ordered GaP0.375As0.625 (P2, monoclinic) / r²SCAN / lattice parameter a: 7.899 Å / lattice parameter b: 5.583 Å / unit-cell edge length c: 8.826 Å